Simulation summary

Task: estimate the LAK result for indium substituting for germanium (In(Ge)) (next to 1 C) in SnGe4C (No. 8) (4.17% In).
Answer: density of states within about 0.4 eV of the Fermi energy 0.097 states/eV per atom

Task: estimate the DFT-PBEsol result for zinc substituting for tin (Zn(Sn)) in CaIrGaSn (No. 36) (1 in 8).
Answer: density of states within about 0.4 eV of the Fermi energy 0.463 states/eV per atom

Task: estimate the DFT-HSE06 result for a neutral arsenic-on-germanium antisite defect (As(Ge)) (site 1 of 2) in La8Ge5As (No. 82) (28-atom cell).
Answer: density of states within about 0.4 eV of the Fermi energy 0.594 states/eV per atom

Q: What does vdW-DF2 give for carbon substituting for boron (C(B)) in Hf2Ru6B (No. 225) (1 in 4)?
A: The density of states within about 0.4 eV of the Fermi energy is 1.191 states/eV per atom.

Q: What does DFT-HSE06 give for Cd substituting for Ga (5-fold site) in BaPtGa3 (C2/c) (1 in 18)?
A: The density of states within about 0.4 eV of the Fermi energy is 0.368 states/eV per atom.

Q: What does r2SCAN+rVV10 give for CoPdNi10 (Imm2)?
A: The density of states within about 0.4 eV of the Fermi energy is 1.315 states/eV per atom, the spin polarization P close to the Fermi level is -77.17 % and the highest spin moment of any atom is 2.062 μB.

Q: What does vdW-DF-cx give for Ni2Si (P-62m) (remark: doubtful: the average over energy may be far from the value at the Fermi level itself, and can even change the other way)?
A: The density of states within about 0.4 eV of the Fermi energy is 0.425 states/eV per atom.

Task: estimate the DFT (LDA) result for Ti2V3Fe (No. 166).
Answer: density of states within about 0.4 eV of the Fermi energy 1.082 states/eV per atom

Q: What does DFT-PBEsol give for Ti2PtAl3 (No. 194)?
A: The density of states within about 0.4 eV of the Fermi energy is 0.966 states/eV per atom, the spin polarization P close to the Fermi level is -1.22 % and the highest spin moment of any atom is 0.088 μB.

Task: estimate the DFT-HSE06 result for Cu substituting for Rh (next to 1 P) in Rh2Ni2AsP (P4mm) (1 in 8).
Answer: density of states within about 0.4 eV of the Fermi energy 0.263 states/eV per atom

Task: estimate the DFT-PBEsol result for MnWN2 (No. 194).
Answer: density of states within about 0.4 eV of the Fermi energy 0.432 states/eV per atom, spin polarization P close to the Fermi level -6.28 % and highest spin moment of any atom 2.229 μB

Q: What does LAK give for beryllium substituting for aluminum (Be(Al)) in WAl12 (No. 204) (8.33% Be)?
A: The density of states within about 0.4 eV of the Fermi energy is 0.391 states/eV per atom.

Q: What does DFT-PBEsol give for Zn substituting for Si in IrNiSi (F-43m) (1 in 8)?
A: The density of states within about 0.4 eV of the Fermi energy is 0.527 states/eV per atom.

Task: estimate the DFT-r2SCAN result for a neutral copper-on-aluminum antisite defect (Cu(Al)) (8-fold site) in ScTiCu4Al2 (No. 123) (32-atom cell).
Answer: density of states within about 0.4 eV of the Fermi energy 0.350 states/eV per atom

Task: estimate the HSEsol result for HfZr6C2N5 (No. 44).
Answer: density of states within about 0.4 eV of the Fermi energy 0.229 states/eV per atom

Q: What does DFT-HSE06 give for TaAl (I41/amd)?
A: The density of states within about 0.4 eV of the Fermi energy is 0.452 states/eV per atom.

Task: estimate the DFT-PBEsol result for zinc substituting for rhodium (Zn(Rh)) in Ti2Rh (No. 139) (1 in 9).
Answer: density of states within about 0.4 eV of the Fermi energy 0.649 states/eV per atom

Task: estimate the vdW-DF-cx result for manganese substituting for copper (Mn(Cu)) (site 2 of 2) in Cu3SbSe4 (No. 121) (1 in 12).
Answer: density of states within about 0.4 eV of the Fermi energy 0.397 states/eV per atom, spin polarization P close to the Fermi level 0.09 %, cell spin magnetic moment 4.464 μB and highest spin moment of any atom 4.213 μB

Task: estimate the MGGAC result for a neutral yttrium vacancy (V(Y)) in YMnSi (No. 62) (24-atom cell).
Answer: density of states within about 0.4 eV of the Fermi energy 0.549 states/eV per atom, spin polarization P close to the Fermi level 4.84 %, cell spin magnetic moment 0.569 μB and highest spin moment of any atom 4.005 μB

Q: What does DFT-r2SCAN give for a neutral antimony-on-tin antisite defect (Sb(Sn)) (6-fold site) in Ni3Sn2Sb2 (No. 1) (35-atom cell)?
A: The density of states within about 0.4 eV of the Fermi energy is 0.414 states/eV per atom.

Task: estimate the LAK result for a neutral W vacancy (next to 4 Mo and 4 W) in TaW2Mo (Pmmm) (32-atom cell).
Answer: density of states within about 0.4 eV of the Fermi energy 0.547 states/eV per atom

Q: What does DFT-r2SCAN give for Sr4YTe5 (No. 87)?
A: The density of states within about 0.4 eV of the Fermi energy is 0.326 states/eV per atom.

Task: estimate the DFT-PBEsol result for SrPt2GaAl (I-4m2).
Answer: density of states within about 0.4 eV of the Fermi energy 0.459 states/eV per atom

Q: What does DFT-r2SCAN give for lutetium substituting for hafnium (Lu(Hf)) in rock-salt HfN (1 in 27)?
A: The density of states within about 0.4 eV of the Fermi energy is 0.269 states/eV per atom.